| Compound | Symmetry | Method | Atomic volume [Å³ per atom] |
|---|---|---|---|
| D03 Ta3W | Fm-3m | DFT-PBEsol | 17 |